Computed values

According to rev-vdW-DF2, Ir(CH2CHCH2)(CO)2 adsorbed on the Ir (111) facet has a shortest Ir(adsorbate)–Ir(surface) bond length of 2.56 Å, a smallest bond length between C of the adsorbate and Ir of the surface of 1.93 Å, a d_max(Ir-C) within the adsorbate of 2.17 Å, a maximum C-C bond length within the adsorbate of 1.43 Å and a C–O bond length in the adsorbate of 1.18 Å.